## monoclinic zirconium dioxide, yttrium dopant on a zirconium site next to a silicon dopant on a zirconium site (Y_Zr–Si_Zr), charge 0, spin 1/2, about C1 symmetry, nucleus: Zr with 7 O at 2.05 to 2.31 Å, 2.12 Å from the atom with the most spin
PBEsol on HSE06 geometries results
remark: a lower, rearranged state exists; the isotropic part lacks core polarization
Zr-91 spin-dipolar hyperfine constant A_dip (A∥ = A_iso + 2A_dip): -1.88 MHz

## HfO2 (space group Pca21), Zr on Hf's site next to Zr on Hf's site, charge -1, spin 1/2, about C1 symmetry, nucleus: Zr with 7 O at 2.08 to 2.40 Å, part of the defect, 3.23 Å from the atom with the most spin
DD-PBE0 on HSE06 geometries results
remark: hardly checked against measurements for such a metal; the electron may be partly the host's own; the orbital term is left out, and may be large; the isotropic part lacks core polarization
Zr-91 spin-dipolar hyperfine constant A_dip (A∥ = A_iso + 2A_dip): -8.98 MHz

## HZO (space group Pc), missing hafnium atom next to a tungsten dopant on a hafnium site (V_Hf–W_Hf), polar orthorhombic phase, Hf and Zr in alternate (001) planes, charge -3, spin 1/2, about C1 symmetry, nucleus: Zr with 7 O at 1.94 to 2.46 Å, 3.87 Å from the atom with the most spin
hybrid DFT (HSE06) results
remark: hardly checked against measurements for such a metal; the isotropic part lacks core polarization
Zr-91 spin-dipolar hyperfine constant A_dip (A∥ = A_iso + 2A_dip): -0.63 MHz

## wurtzite aluminum nitride (space group P6_3mc), zirconium dopant on an aluminum site next to a germanium dopant on an aluminum site (Zr_Al–Ge_Al), charge +1, spin 1/2, about Cs symmetry, nucleus: Zr with 5 N at 2.04 to 2.71 Å, part of the defect and with the most spin
hybrid DFT (HSE06) results
remark: hardly checked against measurements for such a metal; this charge is never the stable one; the orbital term is left out, and may be large; the isotropic part lacks core polarization
Zr-91 spin-dipolar hyperfine constant A_dip (A∥ = A_iso + 2A_dip): 19.9 MHz

## hexagonal lanthana (space group P-3m1), zirconium dopant on a lanthanum site next to a fluorine dopant on an oxygen site (Zr_La–F_O), charge -1, spin 1/2, on the O site with 6 La at a mean 2.73 Å, about C1 symmetry, nucleus: Zr with 5 O at 2.05 to 2.20 Å, part of the defect, 4.22 Å from the atom with the most spin
PBEsol on HSE06 geometries results
remark: the cell is far too small for this state; the isotropic part lacks core polarization
Zr-91 spin-dipolar hyperfine constant A_dip (A∥ = A_iso + 2A_dip): -1.27 MHz

## α-quartz silicon dioxide, zirconium dopant on a silicon site next to a fluorine dopant on an oxygen site (Zr_Si–F_O), charge 0, spin 1/2, about C1 symmetry, nucleus: Zr with 3 O at 1.92 to 1.95 Å and 1 F at 2.24 Å, part of the defect and with the most spin
hybrid DFT (HSE06) results
remark: hardly checked against measurements for such a metal; this charge is never the stable one; the orbital term is left out, and may be large; the isotropic part lacks core polarization
Zr-91 spin-dipolar hyperfine constant A_dip (A∥ = A_iso + 2A_dip): -15.5 MHz

## ZrSiO4 (space group I41/amd), F on O's site next to a vacancy of O, charge -2, spin 1/2, about Cs symmetry, nucleus: Zr with 6 O at 2.11 to 2.33 Å and 1 F at 2.26 Å, 3.38 Å from the atom with the most spin
PBEsol on HSE06 geometries results
remark: hardly checked against measurements for such a metal; the orbital term is left out, and may be large; the isotropic part lacks core polarization
Zr-91 spin-dipolar hyperfine constant A_dip (A∥ = A_iso + 2A_dip): 1.93 MHz

## zinc blende gallium(III) phosphide, zirconium dopant on a gallium site (Zr_Ga), charge -1, spin 1, about Td symmetry, nucleus: Zr with 4 P at 2.51 to 2.52 Å, part of the defect and with the most spin
PBEsol on HSE06 geometries results
remark: hardly checked against measurements for such a metal; a mean over unlike nuclei or directions; the orbital term is left out, and may be large; the isotropic part lacks core polarization
Zr-91 spin-dipolar hyperfine constant A_dip (A∥ = A_iso + 2A_dip): 0.00 MHz